{"compound": "TiN(111)/Hf0.5Zr0.5O2 (orthorhombic)/TiN(111) + 5.6 O/nm²", "system": "added Si atom (bonded to 4 O at 1.62 to 1.66 Å; 3.2 Å into the orthorhombic Hf0.5Zr0.5O2 from the electrode's outer plane that the polarization points away from) at Si on Zr's site (3.2 Å into the orthorhombic Hf0.5Zr0.5O2 from the electrode's outer plane that the polarization points away from) in a stack", "method": "PBEsol ΔSCF on r²SCAN geometries", "remark": "atoms' shifts narrowly missed their lab check; one small model of the interface; the oxide has a head-to-head domain wall; the oxide's binding energies are probably too high", "core-level Si 2p binding energy (from the Fermi level, calibrated to one measured line) [eV]": 103.05}